First-principles data

optB88-vdW//rev-vdW-DF2 run on formation of 2 H* from surface-bound H2 on the (0001) facet of Ru with PF3 already adsorbed at an areal density of 2.9 nm⁻², simulation cell of 1.02 nm² in the surface plane (remark: not checked against measurements) finished: reaction energy with each species adsorbed separately = -0.59 eV